First-principles data

Q: What does DFT (PBE) give for the (100) surface of eta2-AlCu (C2/m) (6.0 Å film)?
A: The E_surf is 1.38 J/m^2.

Q: What does DFT (PBE) give for a (11-20) slab of trigonal ordered In0.5Al0.5N (No. 156) (slab thickness = 5.0 Å) (remark: doubtful: it includes the strain energy of another functional's geometry)?
A: The E_surf is 1.55 J/m^2.

Q: What does HSE06@PBE give for MgHgSe2 (P-4m2)?
A: The calculated E_gap is 1.47 eV.

Q: What does DFT (PBEsol) give for a (10-10) slab of trigonal V2N3 (No. 164) (slab thickness = 9.6 Å)?
A: The electron work function is 3.60 eV.

In the lab, CdSe (P63mc) shows an electron affinity of 4.95 eV (approximate value).
Task: estimate the HSE06@PBE result for a (10-10) slab of wurtzite cadmium selenide (slab thickness = 7.5 Å).
Answer: electron affinity 4.08 eV

Task: estimate the DFT-LDA result for a sheet of TiSSe (P3m1) (2 layers) (remark: doubtful).
Answer: electron work function 5.70 eV

Q: What does SevenNet-l3i5 (machine-learned potential) give for a neutral Cd vacancy (next to 2 S and 2 Te) in Cd2Zn2S3Te (Pmm2) (32-atom cell, from the pure elements)?
A: The formation enthalpy is 1.59 eV.

Task: estimate the RPBE result for hexagonal La2AgCuSi2 (No. 187).
Answer: average DOS within approximately ±0.2 eV of the Fermi level 0.608 states/eV per atom

Task: estimate the DFT (PBE) result for a (11-20) slab of trigonal ordered Mg0.25Cd0.25Zn0.5O (No. 156) (slab thickness = 6.7 Å).
Answer: electron affinity 4.44 eV

Task: estimate the DFT (PBEsol) result for a sheet of ordered GaSe0.75S0.25.
Answer: avg. NN distance r_NN 2.408 Å, thickness t measured between outermost atomic centres 4.864 Å, lattice parameter along the a axis 7.420 Å, lattice parameter b 12.85 Å, mean bond length at the S site for 3-fold coordination 2.363 Å and mean bond length at the Se site for 3-fold coordination 2.464 Å

Q: What does DFT-LDA give for a neutral Nb monovacancy (V(Nb)) (site 2 of 2) in orthorhombic ordered NbW0.5Mo0.5Se4 (No. 25) (supercell size: 24 atoms)?
A: The average DOS within approximately ±0.4 eV of the Fermi level is 0.290 states/eV per atom.

Task: estimate the MACE-MPA-0+D3(BJ) (machine-learned potential) result for triclinic ordered Hg0.25Mg0.625Zn0.125S0.5Te0.5 (No. 1).
Answer: volume per atom 27.6 Å^3/atom

Task: estimate the SevenNet-l3i5 (machine-learned potential) result for orthorhombic FeNi3B4 (No. 38) (remark: doubtful: it relaxed to a cell whose proportions differ from the given one's by over 8%).
Answer: E_f -0.29 eV atom⁻¹

Q: What does DFT (PBE) give for the (010) surface of PtNiSi2 (Pmn21) (10.8 Å film)?
A: The E_surf is 1.72 J/m^2.

Task: estimate the SevenNet-l3i5 (machine-learned potential) result for YGaO3 (R3c).
Answer: shear sound speed (polycrystalline) 3.248 km/s and elastic-constant Debye temperature T_D 474.5 K

Q: What does PBE+D3 give for a (0001) slab of α-gallium oxide (No. 167) (slab thickness = 9.0 Å)?
A: The ionization potential (IP) is 7.00 eV.